HISS predicts that substitutional N on an O site near the amorphous Al2O3/amorphous InGa3Zn2O8 interface (0.2 Å into the amorphous InGa3Zn2O8 from interface 1, at a site bonded to 1 Al + 1 Ga + 1 Zn) (remark: one site in one model; a nearby site is lower; a lower state of another sort isn't counted; includes a wider rearrangement of the stack; not converged with the cell's size; the same calculation in HSE06 missed its lab check) has a trap energy E_T − E_V for the +4/+3 transition, with respect to the a-InGa3Zn2O8 valence band of 1.86 eV and a trap energy E_T − E_V for the +3/+2 transition, with respect to the a-InGa3Zn2O8 valence band of 2.27 eV.